First-principles data

| crystal | system | functional | remark | quadrupole coupling C_Q of ⁷¹Ga [MHz] | field-gradient asymmetry η |
|---|---|---|---|---|---|
| reduced-density amorphous InGaZnO4 (ρ = 5.53 g cm⁻³) | Ga atom (bonded to 4 O at 1.80 to 1.87 Å), defect-free quenched configuration #4 | r²SCAN | such values missed their lab check; a learned potential made the glass; the sign means little, as η is near 1 | -17.5 | 0.98 |